Calculated properties

Compound & Space group & System & Method & Outer atoms move out from slab middle (O) [Å] \\
\hline
monoclinic Sr2LuIrO6(0 1 0) slab & No. 14 & terminated by O over O & r2SCAN & -0.26 \\